With PET-MAD-S 1.6 (machine-learned potential), we obtain for a neutral Si vacancy defect (site 3 of 6) in C2Ge2Si3Sn (Pm) (32 atoms per supercell, pure elements as reference) an E_form of 0.87 eV.
Calculations on neutral Al on the Hf site (site 1 of 2) in AlC2Hf4Te (P-6m2) (32 atoms per supercell, pure elements as reference) with DFT (PBEsol) yield an E_form of 2.47 eV.
With r2SCAN meta-GGA, we obtain for a neutral Nb-on-Ru antisite in Nb2MoRu (P4/mmm) (32-atom cell, from the pure elements) an E_form of 0.66 eV.
With PET-OMat-S (machine-learned potential), we obtain for a neutral P vacancy defect (next to 4 La and 2 Y) in LaP2Y (P4/mmm) (32 atoms per supercell, pure elements as reference) an E_form of 2.55 eV.
With r2SCAN meta-GGA, we obtain for a neutral Sn vacancy defect (site 4 of 8) in Ge7SiSn8 (P3m1) (48 atoms per supercell, pure elements as reference) an E_form of 1.00 eV.
Calculations on neutral interstitial C in Ag16Ca6N (Im-3m) (46 atoms per supercell, pure elements as reference) with HSE06 hybrid DFT (remark: doubtful: it includes the strain energy of another functional's geometry) yield an E_form of 1.29 eV.
With HSE06 hybrid DFT, we obtain for a neutral Ti vacancy defect (site 2 of 2) in AgAl5Ti4 (P4/mmm) (40 atoms per supercell, pure elements as reference) (remark: doubtful: it includes the strain energy of another functional's geometry) an E_form of 1.84 eV.
Calculations on a neutral Pt vacancy defect (next to 3 Ni and 9 Pt) in NiPt3 (P-6m2) (36-atom supercell, Pt-rich conditions) with MACE-MPA-0 (machine-learned potential) yield an E_form of 1.14 eV.
With SCAN+rVV10, we obtain for a neutral Ge vacancy defect (site 2 of 5) in Ge5Si6Sn5 (P1) (32 atoms per supercell, pure elements as reference) (remark: doubtful: it includes the strain energy of another functional's geometry) an E_form of 1.11 eV.
Calculations on a neutral Ca interstitial in CaNiGa4 (Pmma) (24-atom cell, from the pure elements) with r2SCAN meta-GGA (remark: doubtful: it includes the strain energy of another functional's geometry) yield an E_form of 3.87 eV.
Calculations on a neutral Sb vacancy defect in PtSSb (P2_13) (24 atoms per supercell, pure elements as reference) with r2SCAN meta-GGA yield an E_form of 1.94 eV.
With HSE06 hybrid DFT, we obtain for a neutral Al vacancy defect in gadolinium orthoaluminate (Imma) (40 atoms per supercell, pure elements as reference) (remark: doubtful: it includes the strain energy of another functional's geometry) an E_form of 14.51 eV.
Calculations on neutral P on the Al site in AlGa3N2P2 (Amm2) (32 atoms per supercell, pure elements as reference) with MS1 (remark: doubtful: it includes the strain energy of another functional's geometry) yield an E_form of 2.79 eV.
With HSE06 hybrid DFT, we obtain for a neutral Zr self-interstitial in Hf3In3Zr (P6_3/m) (28 atoms per supercell, pure elements as reference) (remark: doubtful: it includes the strain energy of another functional's geometry) an E_form of 4.26 eV.
Calculations on a neutral In vacancy defect in GaInTi2 (P4/mmm) (32 atoms per supercell, pure elements as reference) with r2SCAN meta-GGA yield an E_form of 2.15 eV.
Calculations on a neutral Zn vacancy defect (site 1 of 3) in MgO7Zn6 (Imm2) (28 atoms per supercell, pure elements as reference) with DFT (PBEsol) yield an E_form of 5.73 eV.
With HSE06 hybrid DFT, we obtain for a neutral Nb-on-Zr antisite in HfZrNb2N4 (P3m1) (32-atom cell, from the pure elements) (remark: doubtful: it includes the strain energy of another functional's geometry) an E_form of 1.19 eV.
With SevenNet-l3i5 (machine-learned potential), we obtain for neutral C on the N site in CNSc4 (P2/m) (24 atoms per supercell, pure elements as reference) an E_form of 2.56 eV.
With DFT (PBEsol), we obtain for neutral Ta on the In site in InMn2O6Ta (R3) (40 atoms per supercell, pure elements as reference) an E_form of -1.00 eV.
With r2SCAN+SOC, we obtain for a neutral Au vacancy defect (site 2 of 3) in AlAu4Sn3Sr2 (P-4m2) (30 atoms per supercell, pure elements as reference) (remark: doubtful: it includes the strain energy of another functional's geometry) an E_form of 0.93 eV.
With r2SCAN meta-GGA, we obtain for neutral Pt on the Zr site (14-fold site) in CuPtZr4 (P4/mmm) (24 atoms per supercell, pure elements as reference) an E_form of -0.24 eV.
Calculations on a neutral Mn vacancy defect (site 2 of 2) in Mn2Nb Laves phase (36-atom supercell, Nb-rich conditions) with HSE06 hybrid DFT (remark: doubtful: it includes the strain energy of another functional's geometry) yield an E_form of 1.80 eV.
Calculations on a neutral Mg vacancy defect in magnesium monosulfide (F-43m) (54-atom supercell, Mg-rich conditions) with r2SCAN meta-GGA yield an E_form of 6.65 eV.
Calculations on a neutral Al vacancy (site 2 of 3) in In2Al3N5 (R3m) (40-atom cell, from the pure elements) with DFT (PBEsol) (remark: doubtful: the cell isn't fully relaxed) yield an E_form of 8.98 eV.
Calculations on neutral Al on the Sc site (site 1 of 4) in Al3N8Sc5 (P4mm) (32 atoms per supercell, pure elements as reference) with DFT (PBEsol) yield an E_form of 1.98 eV.
Calculations on a neutral Zr vacancy defect (site 3 of 3) in N6YZr5 (C2/m) (36 atoms per supercell, pure elements as reference) with WC (remark: doubtful: it includes the strain energy of another functional's geometry) yield an E_form of 3.86 eV.
With HSE06 hybrid DFT, we obtain for a neutral W vacancy defect (site 3 of 4) in N3TaW2 (P3m1) (48 atoms per supercell, pure elements as reference) (remark: doubtful: it includes the strain energy of another functional's geometry) an E_form of 0.28 eV.
With mBEEF, we obtain for a neutral La vacancy in MgLaSn (P4/nmm) (24-atom cell, from the pure elements) (remark: doubtful: it includes the strain energy of another functional's geometry) an E_form of 2.18 eV.
Calculations on a neutral B vacancy (site 1 of 2) in InAlB2N4 (Pm) (32-atom cell, from the pure elements) with r2SCAN meta-GGA yield an E_form of 6.43 eV.
With PET-OMAD-S (machine-learned potential), we obtain for a neutral Rh vacancy defect in PdRhSe3 (R-3) (30 atoms per supercell, pure elements as reference) an E_form of 1.49 eV.
Calculations on neutral Al on the Zr site in Al2GaZr (I4/mmm) (36 atoms per supercell, pure elements as reference) with PBEsol+SOC yield an E_form of 2.87 eV.
With MACE-MPA-0 (machine-learned potential), we obtain for a neutral La vacancy (next to 2 Pd and 1 Pt) in La8PtPd5 (I-4) (28-atom cell, from the pure elements) an E_form of 1.63 eV.